First-principles data

Within r2SCAN meta-GGA, Y2Al2Sn (Cmmm, #65) is found to have a theoretical SOC-corrected band gap of 0.00 eV.
Ca2AuP (Amm2) was studied in HSE06 hybrid DFT, where its theoretical SOC-corrected band gap equals 0.00 eV.
Ba2Au7Zn12 (P-6) was studied in r2SCAN meta-GGA, where its theoretical SOC-corrected band gap equals 0.00 eV.
La6BiAs2P3 (C2/m, #12) was studied in HSE06 hybrid DFT, where its theoretical SOC-corrected band gap equals 0.00 eV.